Simulation summary

Compound & Case & Functional & Mean distance between bonded magnesium and oxygen atoms [Å] & Mean distance between bonded magnesium and boron atoms [Å] & Shortest intermolecular H···H distance [Å] & Closest intermolecular B···H contact [Å] & Closest intermolecular O···H contact [Å] \\
\hline
solid Mg(C2H12B2N)2(dme) (C2H12B2N has SMILES [BH3-][N+]([BH3-])(C)C) & molecular crystal, space group C2/c, 4 formula units per primitive cell & rev-vdW-DF2 & 2.118 & 2.557 & 1.98 & 2.92 & 2.60 \\